* interfacial Sb occupying an Ge-or-Si site in the CoSi2(001)/Si0.5Ge0.5(001) contact, at a coverage of 1.62 × 10¹⁴ atoms cm⁻²: r²SCAN (remark: a nearly equal site gives another shift; an idealized interface; this method failed its lab check) Schottky barrier height change for electrons relative to the clean interface -0.33 eV
* Se_As at the Pd(001)/GaAs(001) interface, at a coverage of 0.78 × 10¹⁴ atoms cm⁻²: r²SCAN (remark: an idealized interface; this method failed its lab check on Si and Ge) Schottky barrier height change for electrons relative to the clean interface -0.08 eV